First-principles data

formula & symmetry & method & result \\
\hline
Ti₄ZrSe₁₀ & P3̄m1 & r2SCAN+rVV10 & density of states N(E) averaged over approximately E_F ± 0.4 eV 0.289 states/eV per atom \\
Co₄Ni₅ & I4/mmm & EAM (force field) & elastic modulus C44 114.1 GPa; Hill-averaged Poisson ratio 0.316; aggregate compressional wave velocity V_P 5.619 km s⁻¹; S-wave velocity of the polycrystalline material 2.913 km s⁻¹; Debye temperature (elastic) 436.3 K \\